Simulation summary

Q: What does r2SCAN meta-GGA give for orthorhombic AlScSi (Cmcm) (partner: Cu(001), face: (1 1 0))?
A: The work of adhesion Wad on Cu(001) (r2SCAN) is 2.33 J/m2 and the Wad/W_coh with Cu(001) (r2SCAN) is 0.667.

Task: estimate the r2SCAN meta-GGA result for tetragonal Al8NiSc2 (P4/mmm).
Answer: work of adhesion Wad on Cu(001) (r2SCAN) 2.93 J/m2

Task: estimate the r2SCAN meta-GGA result for cubic InTi6Sb (Pm-3) (partner: Cu(001), face: (1 1 0)).
Answer: work of adhesion Wad on Cu(001) (r2SCAN) 3.27 J/m2 and Wad/W_coh with Cu(001) (r2SCAN) 0.94

Q: What does r2SCAN meta-GGA give for tetragonal GaZr (I4_1/amd)?
A: The work of adhesion Wad on Cu(001) (r2SCAN) is 2.39 J/m2.

Q: What does r2SCAN meta-GGA give for CsCl-type FeTi (partner: Cu(001), face: (2 1 1))?
A: The work of adhesion Wad on Cu(001) (r2SCAN) is 3.38 J/m2, the Wad/W_coh with Cu(001) (r2SCAN) is 0.969 and the interfacial energy with Cu(001) (r2SCAN) is 1.56 J/m2.